DFT results

We ran r²SCAN+rVV10 on VBaTeO₆ in P3̄1c, No. 163 and found that its total magnetic moment per atom is 0.00 μB per atom. When BiTeI in P3m1 is calculated with r²SCAN+rVV10, the total magnetic moment per atom is 0.00 μB per atom. When Ag5I4Cl in R3m is calculated with DFT (r2SCAN), the total magnetic moment per atom is 0.00 μB per atom. When nickel sulphate in Pnma, No. 62 is calculated with r²SCAN+U, the total magnetic moment per atom is 0.00 μB per atom. We ran DFT (r2SCAN) on Zn₃Y₂ in Cmcm, No. 63 (remark: the magnetic order is undecided) and found that its total magnetic moment per atom is 0.08 μB per atom. When BeAg₂GeO₄ in I4̄, No. 82 is calculated with DFT (r2SCAN), the total magnetic moment per atom is 0.00 μB per atom. We ran DFT-PBEsol on SrPt6As2 in Pa-3 and found that its total magnetic moment per atom is 0.00 μB per atom. We ran HSEsol on NbCuK₂S₄ in Fddd, No. 70 and found that its total magnetic moment per atom is 0.00 μB per atom. When ZrSc₂C₂ in P3̄m1, No. 164 is calculated with DFT (r2SCAN) (remark: the magnetic order is undecided), the total magnetic moment per atom is 0.08 μB per atom. In experiments on Mn3O4 (I41/amd), the saturation moment per atom is 0.264 μB (body-centred tetragonal). We ran r²SCANh on tetragonal spinel trimanganese tetroxide and found that its total magnetic moment per atom is 0.00 μB per atom. We ran DFT (r2SCAN) on HoCu2In in Fm-3m (remark: 4f moments left out) and found that its total magnetic moment per atom is 0.00 μB per atom. We ran vdW-DF-cx on BiHf in Cmcm, No. 63 and found that its total magnetic moment per atom is 0.00 μB per atom. We ran r²SCAN+rVV10 on germanium diarsenide in Pbam, No. 55 and found that its total magnetic moment per atom is 0.00 μB per atom. We ran DFT (r2SCAN) on CdAu₄ in I4/m, No. 87 and found that its total magnetic moment per atom is 0.00 μB per atom. When Sr₂Sc₂B₄O₁₁ in P1̄, No. 2 is calculated with r²SCAN0, the total magnetic moment per atom is 0.00 μB per atom. When Mg₂Cs₂Te₃ in C2/m, No. 12 is calculated with r²SCAN+rVV10, the total magnetic moment per atom is 0.00 μB per atom. We ran DFT (r2SCAN) on Sc2PtGe in Amm2 and found that its total magnetic moment per atom is 0.00 μB per atom. When GaRuHf in P6̄2m, No. 189 is calculated with DFT-PBEsol, the total magnetic moment per atom is 0.00 μB per atom. We ran DFT (r2SCAN) on GeNbO₄ in I4₁/amd, No. 141 and found that its total magnetic moment per atom is 0.00 μB per atom. We ran r²SCAN+rVV10 on Bi₄Th₃Sr in Cmmm, No. 65 and found that its total magnetic moment per atom is 0.00 μB per atom. When disodium tellurite in P3̄, No. 147 is calculated with hybrid DFT (HSE06), the total magnetic moment per atom is 0.00 μB per atom. We ran DFT (r2SCAN) on Sr₂P in Fd3̄m, No. 227 and found that its total magnetic moment per atom is 0.00 μB per atom. When SnAuTe in Pca2₁, No. 29 is calculated with optB86b-vdW, the total magnetic moment per atom is 0.00 μB per atom. We ran DFT (r2SCAN) on Hf₄BN₃ in P4/mmm, No. 123 and found that its total magnetic moment per atom is 0.00 μB per atom.